Calculated properties

formula; symmetry; functional; result
TiTaB4(0001); P6/mmm, No. 191; r2SCAN meta-GGA; surface energy 3.43 J/m2
Si2S5; C2/c, No. 15; r2SCAN+rVV10; "density 1.97 g/cm³; energy above competing phases 56 meV/atom; cohesive energy 4.16 eV/atom"
Sc3Pt3SiP2; P-62m, No. 189; r2SCAN meta-GGA; net magnetic moment 0.00 μB/atom
VSbF8; C2/m, No. 12; r2SCAN+rVV10; volume 12.5 Å³/atom